DFT results

## In2CdGeAs4 in I-42m, no. 121
TM results
remark: doubtful: it includes the strain energy of another functional's geometry
formation energy from the elements: -0.09 eV per atom

## Hf2CdC in Cmcm
PET-OMAD-S (machine-learned potential) results
formation energy from the elements: -0.62 eV per atom

## Ni3PtFe2Re4 in P4mm, no. 99
vdW-DF-cx results
remark: doubtful: it includes the strain energy of another functional's geometry
formation energy from the elements: 0.13 eV per atom

## Ni2RhFe in P4/mmm, no. 123
DFT-r2SCAN results
formation energy from the elements: -0.13 eV per atom

## MnGe3Te4 in R-3m, no. 166
DFT-PBEsol results
formation energy from the elements: -0.05 eV per atom

## Au3Cu2Ge in Cmmm, no. 65
DFT-HSE06 results
remark: doubtful: it relaxed to a cell whose proportions differ from the given one's by over 8%
formation energy from the elements: 0.01 eV per atom

## Bi2PdSrO6 in R3, no. 146
DFT-PBEsol results
formation energy from the elements: -1.35 eV per atom

## NbLi2O3 in Immm, no. 71
MACE-MPA-0 (machine-learned potential) results
formation energy from the elements: -2.44 eV per atom

## PbH3BrClF in Pnma, no. 62
r2SCAN+rVV10 results
formation energy from the elements: -0.24 eV per atom

## BiPd12Y2Sb in I4/mmm, no. 139
MS-PBEl results
remark: doubtful: it includes the strain energy of another functional's geometry
formation energy from the elements: -0.58 eV per atom

## La3Al2In4 in C2/m
AM05 results
remark: doubtful: it includes the strain energy of another functional's geometry
formation energy from the elements: -0.49 eV per atom

## Pb2Sb2S3Po2 in P-3m1
PET-MAD-S 1.6 (machine-learned potential) results
remark: doubtful: it includes the strain energy of another functional's geometry
formation energy from the elements: -0.36 eV per atom

## GaAgPdPt in P4mm, no. 99
DFT-PBEsol results
formation energy from the elements: -0.43 eV per atom

## Cs2Rb2TeSe in Aem2
DFT-PBEsol results
remark: doubtful: it relaxed to a cell whose proportions differ from the given one's by over 8%
formation energy from the elements: -1.03 eV per atom

## TiAu2F6 in P-31m, no. 162
rMS-RPBEl results
formation energy from the elements: -1.75 eV per atom

## AuNi3 in I4/mmm, no. 139
DFT-r2SCAN results
remark: doubtful
formation energy from the elements: 0.11 eV per atom

## FeYB in P4/nmm, no. 129
vdW-DF-cx results
remark: doubtful: it includes the strain energy of another functional's geometry
formation energy from the elements: -0.43 eV per atom

## Zn2Si2As3Sb in C2, no. 5
DFT (LDA) results
formation energy from the elements: -0.05 eV per atom

## GaRuZr4 in P4/mcc, no. 124
DFT-r2SCAN results
formation energy from the elements: -0.44 eV per atom

## SnGe5S3Te3 in Cm, no. 8
DFT-PBEsol results
formation energy from the elements: -0.18 eV per atom

## TiBi2CaO6 in P-6m2, no. 187
DFT-PBEsol results
formation energy from the elements: -1.99 eV per atom

## InAlPAs in P3m1
DFT-PBEsol results
formation energy from the elements: -0.33 eV per atom

## W2ZrSe8 in P-3m1, no. 164
r2SCAN+rVV10 results
remark: doubtful: it includes the strain energy of another functional's geometry
formation energy from the elements: -0.33 eV per atom

## MgPb3S2Se2 in R-3m
DFT-r2SCAN results
formation energy from the elements: -0.86 eV per atom

## In3GaSb4 in R-3m
MACE-MPA-0 (machine-learned potential) results
formation energy from the elements: 0.01 eV per atom

## ZnLi2GeTe4 in I-42m, no. 121
DFT-PBEsol results
formation energy from the elements: -0.44 eV per atom

## SnAl2PtO6 in R3, no. 146
DFT-r2SCAN results
formation energy from the elements: -1.89 eV per atom

## Al3B2P3As2 in R3m, no. 160
PET-MAD-S 1.6 (machine-learned potential) results
formation energy from the elements: -0.31 eV per atom

## Pb2MgHgTe4 in Cmmm
vdW-DF-C09 results
remark: doubtful: it includes the strain energy of another functional's geometry
formation energy from the elements: -0.38 eV per atom

## CaRb2Cl2Br2 in I4/mmm, no. 139
DFT-r2SCAN results
formation energy from the elements: -2.38 eV per atom

## Ag2AuPd in P-3m1, no. 164
DFT (LDA) results
formation energy from the elements: 0.34 eV per atom

## IrMgRbCl6 in P312, no. 149
PET-MAD-S 1.6 (machine-learned potential) results
formation energy from the elements: -1.56 eV per atom